Computed values

Within DFT (PBEsol), diffusion of the pair of substitutional Fe and a vacancy on Ti sites along the Σ5 (310)[001] symmetric tilt grain boundary in rock-salt TiN (remark: not checked against measurements) is found to have a segregation energy from the same defect in bulk TiN (negative if bound) of -1.32 eV.